trigonal MgCO3 (P321) / r2SCAN meta-GGA / static dielectric constant 6.8 [lab value: MgCO3 (R-3c): static permittivity 8.1 (298 K)]
monoclinic Sr3SbAs (P21/c) / r2SCAN and r2SCAN+rVV10 / static dielectric constant 15.5